We ran PBEsol on Cd2Mg2S3Te (Pm) and found that its mean electron mass is 0.18 electron masses. When TiNiSi4 (R-3m) is calculated with PBE, the calculated band gap is 0.00 eV. When V(C)^× (site 2 of 3) in ordered Si1.5Ge0.5C (C2) (36-atom supercell, elemental reference states) is calculated with PBE, the defect formation energy is -1.46 eV. We ran r²SCAN on the (0001) surface of Sr3CrN3 (P63/m) (7.8 Å film) (remark: doubtful: a reported test of magnetic order or of stability may not show what is said of it) and found that its density of states within about 0.2 eV of the Fermi level is 0.273 states/eV per atom.